Computed values

[LDA] MnNi2Zn [Fm-3m], (110) surface, 8.0 Å film (remark: doubtful: it includes the strain energy of another functional's geometry): E_surf = 2.17 J/m²
[PBEsol] K3Na3Pt3SbTe5 [No. 8], close pair (remark: doubtful): calculated max. energy gap near EF = 0.360 eV
[HSEsol] LaAlGe2 [P-3m1]: C33 = 127.2 GPa, C44 = 53.81 GPa, Poisson's ratio (Voigt–Reuss–Hill average) = 0.300, vL (polycrystal) = 4.628 km/s, transverse elastic wave velocity in the polycrystal = 2.474 km/s, ΘD (elastic) = 292.1 K
[PBEsol] CaSc2Pd2 (100) surface [No. 127], 7.8 Å film: E_surf = 1.21 J/m²
[PBEsol] Zr12AlGaO2 [R-3]: cell volume per atom = 19.1 Å3/atom
[BLYP] Ta2Si [No. 140]: density of states N(E) averaged over approximately EF ± 0.4 eV = 0.613 states/eV per atom
[HSE06] Zn8AlGa [C2/m] (remark: doubtful: it relaxed to a cell whose proportions differ from the given one's by over 8%): ΔEf = 0.03 eV per atom
[PBEsol] NbRu2Al (110) surface [No. 123], 4.4 Å film: E_surf = 2.48 J/m²
[HSE06] Nb4Ag3AuIn4 [Imm2]: cell volume per atom = 18.8 Å3/atom
[r2SCAN+D3(BJ)] Pd13In3 [No. 38], gallium at the indium position (next to 1 In and 11 Pd), 1 in 6 (remark: doubtful: it includes the strain energy of another functional's geometry): substitution energy = 0.04 eV
[HSE06] PdTl2 (101) surface [No. 140], 10.9 Å film (remark: doubtful: it includes the strain energy of another functional's geometry): E_surf = 0.50 J/m²
[HSEsol] CV2 (110) surface [No. 60], 7.1 Å film: density of states N(E) averaged over approximately EF ± 0.2 eV = 0.317 states/eV per atom
[r2SCAN+D3(BJ)] Ti2PSe2 [R-3m]: density of states N(E) averaged over approximately EF ± 0.2 eV = 0.400 states/eV per atom
[PBEsol+DMFT] TiCo2P2 (11-20) surface [No. 164], 3.6 Å film: calculated band-gap energy = 0.00 eV
[HSE06] ScRuNiZn (110) surface [No. 216], 4.3 Å film: density of states N(E) averaged over approximately EF ± 0.2 eV = 0.636 states/eV per atom
[r2SCAN] CaMg3Nb2N6 [No. 1]: average distance from Mg to its 5 nearest neighbors = 2.208 Å
[r2SCAN] Sn2S3, free-standing 2D crystal: lattice constant a = 3.710 Å, lattice parameter b = 10.66 Å, distance between the outermost atomic planes = 3.801 Å
[r2SCAN+rVV10] Ti5Ni3 (110) surface [No. 123], 8.4 Å film: density of states N(E) averaged over approximately EF ± 0.2 eV = 1.011 states/eV per atom
[MS-PBEl] L12 Fe3Ga [Pm-3m], W substituting for Ga, 1 in 8 (remark: doubtful: it includes the strain energy of another functional's geometry): substitution energy = 2.11 eV
[PBE0] ordered Mg0.25Cd0.75Te [No. 121], indium at the cadmium position (site 1 of 2), 1 in 12 (remark: doubtful): net spin magnetisation per cell = 1 Bohr magnetons
[GAM] Sb6S2Te7 (100) surface [No. 12], 8.3 Å film: IP = 4.67 eV
[PET-OMat-S (machine-learned potential)] Nb2VGe6 [C222]: cell volume per atom = 16.0 Å3/atom
[rev-vdW-DF2] Nb3VO10 [No. 6]: mixing enthalpy with respect to P21/m V2O5 and P21/m Nb2O5 = 26.37 meV per atom
[HSE06] MoIr2, film, in (001) orientation,, about 11 Å thick ({0001} on the underlying hexagonal axes): work function φ = 5.04 eV